Computed values

amorphous InGaZnO4, O atom (bonded to 1 In, 2 Ga and 1 Zn; 2.65 Å from the defect) at an O vacancy holding two H (charge +2; as one H on metal and a hydroxyl; the missing O was bonded to 3 In and 1 Zn; nearest metals Zn at 1.7 Å, In at 2.2 Å, In at 2.3 Å, In at 2.5 Å and Zn at 3.0 Å) by DFT (r2SCAN) (remark: such values missed their lab check; a learned potential made the glass) → oxygen-17 quadrupolar coupling C_Q 1.33 MHz, quadrupole asymmetry parameter η 0.41